{"compound": "monoclinic Y2Al4InGaN8", "space_group": "C2/m", "method": "PET-OMat-S (machine-learned potential)", "bulk modulus [GPa]": 188}